Computed values

## corundum (Al2O3), lanthanum–zirconium complex (La_Al–Zr_Al), charge -1, spin 1, about C1 symmetry, nucleus: Al with 6 O at 1.83 to 2.03 Å, 3.53 Å from the atom with the most spin
r²SCAN on HSE06 geometries results
quadrupole coupling eQVzz/h of ²⁷Al: -7.67 MHz
net spin on the atom (in its Voronoi cell): 0.005 electrons

## 2H-AlN, boron–hydrogen complex (B_Al–H_i), charge 0, spin 1/2, about Cs symmetry, nucleus: Al with 4 N at 1.89 to 1.96 Å, 3.28 Å from the atom with the most spin
DFT-HSE06 results
remark: this charge is never the stable one
quadrupole coupling eQVzz/h of ²⁷Al: -3.22 MHz
field-gradient asymmetry η: 0.26
net spin on the atom (in its Voronoi cell): 0.020 electrons
net s spin on the atom (in its PAW sphere): 0.007 electrons
net p spin on the atom (in its PAW sphere): 0.008 electrons
net d spin on the atom (in its PAW sphere): 0.001 electrons